Computed values

Crystal & System & Method & Remark & E_TS − E_IS without zero-point energy [eV] \\
\hline
O diffusion into the Si-terminated NbSi2(10-12) surface & most weakly bound atom of a 4.9 atoms/nm² O adlayer (5 per cell), the rest remaining adsorbed, from its most stable subsurface site within 2.15 Å of the surface to its most stable site at a depth of 2.15–4.3 Å & r2SCAN+rVV10 on rescaled rev-vdW-DF2 geometries & not checked against measurements; not the effective barrier, as the route passes a lower minimum that would trap the atom & 2.46 \\